compound, space group, case, functional, mean atomic volume [Å³/atom]
hexagonal intermetallic Zr3Pd2NiAl3, P-62m, uniaxial strain ∥ [11-20]: -0.5%, PBEsol, 17
monoclinic dysprosium niobium oxide (DyNbO4), C2/c, -, HISS, 12
ScTaCoSi2, C2/m, -, N12, 14
ReMoPAs3, Cm, -, PBEsol, 16